4H-SiC (space group P63mc), Er on C's site, 4H polytype, quasi-cubic (k) C site, charge +2, 1 unpaired electron, Er relaxed off the site, no free-carrier scattering, 1e20 defects/cm³ by PBEsol (partly with r²SCAN force constants) + T-matrix and Boltzmann transport (remark: the same calculation in r2SCAN missed its lab check on dopants that give free carriers; the defect's scattering is probably a little low; leaves out scattering by the defect's spin or reorientation; from a small supercell, whose images affect the defect strongly) → mean phonon-defect scattering rate (2 THz) 370 ns⁻¹, mean phonon-defect scattering rate (3 THz) 300 ns⁻¹, mean phonon-defect scattering rate (4 THz) 280 ns⁻¹, mean phonon-defect scattering rate (6 THz) 130 ns⁻¹, mean phonon-defect scattering rate (8 THz) 240 ns⁻¹, mean phonon-defect scattering rate (12 THz) 250 ns⁻¹